DFT results

La2ONCl (C2/m) by DFT-r2SCAN -> shortest La–N distance 2.20 angstrom, shortest La–O distance 2.35 angstrom, shortest La–Cl distance 3.18 angstrom